Crystal  System  Functional  Remark  Result
a-SiO2 slab carrying 1.4 free OH per nm² of surface  etch step (*O)SiF3 + H2O(g) → *OH + SiF3(OH)(g) (H2O breaking the last Si-O back bond; once the site has reacted with 2 HF), at the Si that starts bonded to F at 1.56, F at 1.57, F at 1.58 and O at 1.59 Å, whose 1.59 Å bond breaks, 1.45 nm² cell  r2SCAN+rVV10  one patch of a glass that a learned potential made; one site of one small amorphous model; the surface is metastable, as it has a lower form  zero-point energy term ΔZPE in the reaction barrier from the adsorbed state -0.10 eV; ΔE_ZPE of the transition state vs. separated reactants 0.00 eV; vibrational zero-point correction to ΔE_ads of the unreacted molecule 0.1 eV; ZPE(separated products) − ZPE(separated reactants) 0.04 eV
Ge(100)-(2×1) surface with one OH and one H per dimer (all OH on the same side of the dimer row)  etch step (*Ge)2(*GeH)Ge(OH) + HF(g) + HF(g) → (*Ge)(*GeH)GeF(OH) + *GeH + HF(g) (HF breaking the Ge-Ge back bond, with a second HF as the proton's relay), at the Ge that starts bonded to O at 1.80, Ge at 2.44, Ge at 2.45 and Ge at 2.52 Å, whose 2.44 Å bond breaks, 1.28 nm² cell  r2SCAN+rVV10  the relay never takes the proton  zero-point energy term ΔZPE in the reaction barrier from the adsorbed state -0.19 eV; ΔE_ZPE of the transition state vs. separated reactants -0.01 eV